{"compound": "intermetallic PtNi2Ga", "space_group": "I-4m2", "system": "at 10 GPa", "method": "DFT (PBEsol)", "mean atomic volume [Å^3/atom]": 12}